| formula | system | theory | result |
|---|---|---|---|
| an isolated pair of neutral Tc and Sn atoms | lowest electronic state found | scalar-relativistic r²SCAN | E(HOMO) at a distance of 2.4 Å -4.86 eV |
| pair of neutral Al and Rh atoms in vacuum | lowest electronic state found | scalar-relativistic r²SCAN | E(HOMO) at a distance of 1.8 Å -3.72 eV; E(HOMO) at a distance of 2 Å -3.69 eV |
| pair of neutral Ne and Te atoms in vacuum | lowest electronic state found | scalar-relativistic r²SCAN | E(HOMO) at a distance of 1.8 Å -5.35 eV; E(HOMO) at a distance of 2 Å -5.49 eV; E(HOMO) at a distance of 2.2 Å -5.24 eV; E(HOMO) at a distance of 2.4 Å -5.31 eV; E(HOMO) at a distance of 2.6 Å -5.37 eV; E(HOMO) at a distance of 2.8 Å -5.42 eV |
| pair of neutral Na and Ru atoms in vacuum | lowest electronic state found | scalar-relativistic r²SCAN | E(HOMO) at a distance of 1.8 Å -4.07 eV; E(HOMO) at a distance of 2 Å -3.97 eV; E(HOMO) at a distance of 2.2 Å -3.91 eV; E(HOMO) at a distance of 2.4 Å -3.87 eV |
| pair of neutral Ir and Pb atoms in vacuum | lowest electronic state found | scalar-relativistic r²SCAN | E(HOMO) at a distance of 1 Å -4.84 eV; E(HOMO) at a distance of 1.1 Å -5.09 eV; E(HOMO) at a distance of 1.2 Å -4.63 eV; E(HOMO) at a distance of 1.3 Å -4.10 eV; E(HOMO) at a distance of 1.4 Å -3.77 eV; E(HOMO) at a distance of 1.5 Å -4.41 eV |
| an isolated pair of neutral F and Ba atoms | lowest electronic state found | scalar-relativistic r²SCAN | E(HOMO) at a distance of 0.2 Å -2.90 eV; E(HOMO) at a distance of 0.25 Å -2.87 eV; E(HOMO) at a distance of 0.3 Å -3.10 eV; E(HOMO) at a distance of 0.35 Å -2.27 eV; E(HOMO) at a distance of 0.4 Å -1.93 eV; E(HOMO) at a distance of 0.45 Å -2.27 eV |
| pair of neutral V and Au atoms in vacuum | lowest electronic state found | scalar-relativistic r²SCAN | E(HOMO) at a distance of 0.7 Å -4.16 eV; E(HOMO) at a distance of 0.8 Å -3.82 eV; E(HOMO) at a distance of 0.9 Å -3.70 eV; E(HOMO) at a distance of 1 Å -4.05 eV; E(HOMO) at a distance of 1.1 Å -4.11 eV; E(HOMO) at a distance of 1.2 Å -3.98 eV |
| pair of neutral C and Y atoms in vacuum | lowest electronic state found | scalar-relativistic r²SCAN | E(HOMO) at a distance of 1.5 Å -3.47 eV; E(HOMO) at a distance of 1.6 Å -3.63 eV |
| pair of neutral Ar and Y atoms in vacuum | lowest electronic state found | scalar-relativistic r²SCAN | E(HOMO) at a distance of 1.2 Å -2.93 eV; E(HOMO) at a distance of 1.3 Å -3.09 eV; E(HOMO) at a distance of 1.4 Å -2.66 eV; E(HOMO) at a distance of 1.5 Å -2.49 eV; E(HOMO) at a distance of 1.6 Å -2.44 eV; E(HOMO) at a distance of 1.8 Å -2.53 eV |
| pair of neutral Y and Ir atoms in vacuum | lowest electronic state found | scalar-relativistic r²SCAN | E(HOMO) at a distance of 0.35 Å -4.64 eV; E(HOMO) at a distance of 0.4 Å -1.82 eV; E(HOMO) at a distance of 0.45 Å -2.26 eV; E(HOMO) at a distance of 0.5 Å -2.77 eV; E(HOMO) at a distance of 0.6 Å -2.60 eV; E(HOMO) at a distance of 0.7 Å -2.37 eV |
| pair of neutral Kr and Nb atoms in vacuum | lowest electronic state found | scalar-relativistic r²SCAN | E(HOMO) at a distance of 2.2 Å -3.18 eV; E(HOMO) at a distance of 2.4 Å -3.19 eV; E(HOMO) at a distance of 2.6 Å -3.25 eV; E(HOMO) at a distance of 2.8 Å -3.33 eV |
| pair of neutral N and Bi atoms in vacuum | lowest electronic state found | scalar-relativistic r²SCAN | E(HOMO) at a distance of 1.8 Å -6.55 eV; E(HOMO) at a distance of 2 Å -6.40 eV |
| an isolated pair of neutral Se and Hf atoms | lowest electronic state found | scalar-relativistic r²SCAN | E(HOMO) at a distance of 0.8 Å -3.54 eV; E(HOMO) at a distance of 0.9 Å -3.97 eV; E(HOMO) at a distance of 1 Å -3.50 eV; E(HOMO) at a distance of 1.1 Å -3.77 eV; E(HOMO) at a distance of 1.2 Å -3.85 eV; E(HOMO) at a distance of 1.3 Å -3.61 eV |
| an isolated pair of neutral Sr and Hf atoms | lowest electronic state found | scalar-relativistic r²SCAN | E(HOMO) at a distance of 0.8 Å -4.54 eV; E(HOMO) at a distance of 0.9 Å -4.35 eV; E(HOMO) at a distance of 1 Å -3.90 eV; E(HOMO) at a distance of 1.1 Å -4.24 eV; E(HOMO) at a distance of 1.2 Å -3.64 eV; E(HOMO) at a distance of 1.3 Å -3.78 eV |
| pair of neutral Se and Zr atoms in vacuum | lowest electronic state found | scalar-relativistic r²SCAN | E(HOMO) at a distance of 0.7 Å -4.19 eV; E(HOMO) at a distance of 0.8 Å -3.64 eV; E(HOMO) at a distance of 0.9 Å -3.04 eV; E(HOMO) at a distance of 1 Å -2.51 eV; E(HOMO) at a distance of 1.1 Å -3.19 eV; E(HOMO) at a distance of 1.2 Å -2.80 eV |
| pair of neutral Na and S atoms in vacuum | lowest electronic state found | scalar-relativistic r²SCAN | E(HOMO) at a distance of 0.9 Å -4.76 eV; E(HOMO) at a distance of 1 Å -4.55 eV; E(HOMO) at a distance of 1.1 Å -4.42 eV; E(HOMO) at a distance of 1.2 Å -4.37 eV; E(HOMO) at a distance of 1.3 Å -4.43 eV; E(HOMO) at a distance of 1.4 Å -4.61 eV |
| pair of neutral Al and Re atoms in vacuum | lowest electronic state found | scalar-relativistic r²SCAN | E(HOMO) at a distance of 0.25 Å -5.93 eV; E(HOMO) at a distance of 0.3 Å -6.17 eV; E(HOMO) at a distance of 0.35 Å -6.35 eV; E(HOMO) at a distance of 0.4 Å -6.14 eV; E(HOMO) at a distance of 0.45 Å -5.36 eV; E(HOMO) at a distance of 0.5 Å -5.77 eV |
| pair of neutral Br and Nb atoms in vacuum | lowest electronic state found | scalar-relativistic r²SCAN | E(HOMO) at a distance of 0.7 Å -3.66 eV; E(HOMO) at a distance of 0.8 Å -3.61 eV; E(HOMO) at a distance of 0.9 Å -3.61 eV; E(HOMO) at a distance of 1 Å -3.62 eV; E(HOMO) at a distance of 1.1 Å -3.55 eV; E(HOMO) at a distance of 1.2 Å -3.85 eV |
| pair of neutral Nb and Rh atoms in vacuum | lowest electronic state found | scalar-relativistic r²SCAN | E(HOMO) at a distance of 0.7 Å -4.30 eV; E(HOMO) at a distance of 0.8 Å -4.14 eV; E(HOMO) at a distance of 0.9 Å -4.01 eV; E(HOMO) at a distance of 1 Å -4.03 eV; E(HOMO) at a distance of 1.1 Å -4.04 eV; E(HOMO) at a distance of 1.2 Å -3.45 eV |
| pair of neutral Sb and Bi atoms in vacuum | lowest electronic state found | scalar-relativistic r²SCAN | E(HOMO) at a distance of 1.5 Å -4.51 eV; E(HOMO) at a distance of 1.6 Å -4.78 eV; E(HOMO) at a distance of 1.8 Å -5.28 eV; E(HOMO) at a distance of 2 Å -5.70 eV; E(HOMO) at a distance of 2.2 Å -6.00 eV; E(HOMO) at a distance of 2.4 Å -6.05 eV |
| pair of neutral Ne and Ta atoms in vacuum | lowest electronic state found | scalar-relativistic r²SCAN | E(HOMO) at a distance of 0.25 Å -3.84 eV; E(HOMO) at a distance of 0.3 Å -3.27 eV; E(HOMO) at a distance of 0.35 Å -3.02 eV; E(HOMO) at a distance of 0.4 Å -2.97 eV; E(HOMO) at a distance of 0.45 Å -2.96 eV; E(HOMO) at a distance of 0.5 Å -2.93 eV |
| pair of neutral Rb and Ir atoms in vacuum | lowest electronic state found | scalar-relativistic r²SCAN | E(HOMO) at a distance of 1.4 Å -5.34 eV; E(HOMO) at a distance of 1.5 Å -5.21 eV; E(HOMO) at a distance of 1.6 Å -4.62 eV; E(HOMO) at a distance of 1.8 Å -3.74 eV; E(HOMO) at a distance of 2 Å -3.86 eV; E(HOMO) at a distance of 2.2 Å -4.17 eV |
| an isolated pair of neutral He and Ru atoms | lowest electronic state found | scalar-relativistic r²SCAN | E(HOMO) at a distance of 1.3 Å -3.45 eV; E(HOMO) at a distance of 1.4 Å -3.34 eV; E(HOMO) at a distance of 1.5 Å -3.23 eV; E(HOMO) at a distance of 1.6 Å -3.12 eV; E(HOMO) at a distance of 1.8 Å -4.15 eV; E(HOMO) at a distance of 2 Å -4.32 eV |
| pair of neutral Co and Cu atoms in vacuum | lowest electronic state found | scalar-relativistic r²SCAN | E(HOMO) at a distance of 2 Å -3.59 eV |